Calculated properties

Calculations on Ga₃N₂Sb (P3m1, No. 156) with PBEsol yield a density of states within about 0.4 eV of the Fermi level of 0.221 states/eV per atom. With PBEsol, we obtain for NaLiNb₂O₆ (R3, No. 146) a calculated band gap of 3.13 eV. With PET-MAD-S 1.6 (machine-learned potential), we obtain for Sr₂BiH (P4/mmm, No. 123) a shear modulus (Hill average) of 25.01 GPa, a Young's modulus (Hill average) of 59.12 GPa, an elastic constant C11 of 57.59 GPa, an elastic constant C12 of 20.39 GPa, an elastic constant C13 of 12.45 GPa and an elastic constant C33 of 73.35 GPa. Calculations on Lu₂Y (R3̄m, No. 166) with PBEsol yield a density of states within about 0.2 eV of the Fermi level of 1.438 states/eV per atom and a mean Fermi velocity of 2.738 10⁵ m/s. With rigid-ion Morse (force field), we obtain for Ca₂ZrTiO₆ (P4/mmm, No. 123) a volume of 12.8 Å³/atom. Calculations on a nanosheet of Ge₂SSe with PBEsol yield an ionization energy of 4.41 eV. With r2SCAN, we obtain for NbMoN₂ (P3m1, No. 156) a density of states within about 0.2 eV of the Fermi level of 0.562 states/eV per atom and a mean Fermi velocity of 3.316 10⁵ m/s. Calculations on ScBiAl2O6 (R32) with PBEsol (remark: doubtful: it includes the strain energy of another functional's geometry) yield a formation energy of -2.75 eV/atom. With PBEsol, we obtain for cristobalite-type germanium(IV) oxide (P4₁2₁2, No. 92) ((001) biaxial strain, ε = +2.4%) an energy relative to the unstrained cell of 1.485 meV/atom and a mean in-plane stress, positive in tension of 0.910 GPa. Calculations on RuNi3CuAl5 (P4mm) (+1.2% shear strain between [100] and [001]) with r2SCAN yield a mean distance to the nearest neighbour of 2.500 Å, a shortest distance from Al to its first shell of neighbours of 2.476 Å and a longest distance from Al to its first shell of neighbours of 3.020 Å. Calculations on KLaRu₂Se₆ (P4/mmm, No. 123) with WC yield a net magnetic moment of 0.16 μB/atom. Calculations on Cd₂HgS₂Se (Cm, No. 8) with LDA (remark: without LO-TO splitting) yield a highest zone-center phonon frequency of 295 cm-1. Calculations on delafossite CuRhO₂ ((0001) biaxial strain, ε = +3.6%) with SCAN yield a calculated smallest direct gap of 1.434 eV. Calculations on InPbSi (P6₃/mmc, No. 194) with AM05 yield a density of states within about 0.2 eV of the Fermi level of 0.543 states/eV per atom. Calculations on PdPtSi (P6̄2m, No. 189) with PBEsol (remark: doubtful: it includes the strain energy of another functional's geometry) yield a formation energy of -0.77 eV/atom. With PBE, we obtain for LuCoSn4 (Cmmm) a lattice constant a of 4.375 Å, a lattice constant b of 28.57 Å and a lattice constant c of 4.387 Å. Calculations on SnSi4 (Cm) with PBE yield a volume of 23.1 Å³/atom. Calculations on Fe₃GaB (Pm3̄m, No. 221) ((111)-layered antiferromagnetic order) with PBE yield a volume of 11.7 Å³/atom. Calculations on ZrCrSb₂ (P3̄m1, No. 164) with SevenNet-l3i5 (machine-learned potential) (remark: not the ground state) yield a formation energy of -0.31 eV/atom. With PBEsol, we obtain for half-Heusler LiInSn a formation energy of -0.24 eV/atom. Calculations on CdSn₃S₂Se₂ (R3̄m, No. 166) (under biaxial strain of +1% in the (0001) plane, other dimensions fixed) with LDA yield an energy relative to the unstrained cell of 1.314 meV/atom and a mean in-plane stress, positive in tension of 1.473 GPa. Calculations on TaNb2N3 (R32) with PBEsol yield a lattice constant a of 5.077 Å, a lattice constant c of 8.587 Å, a density of 10.62 g/cm³, a mean distance to the nearest neighbour of 2.212 Å, a shortest distance from Nb to its first shell of neighbours of 2.214 Å and a longest distance from Nb to its first shell of neighbours of 2.224 Å. Calculations on Y2GeSnO7 (Cm) (-2.25% biaxial strain in the (010) plane, other dimensions held) with HSE06@PBE yield a calculated band gap of 5.20 eV. Calculations on PdNi₃ (Cmmm, No. 65) with EAM (force field) yield a volume of 12.1 Å³/atom.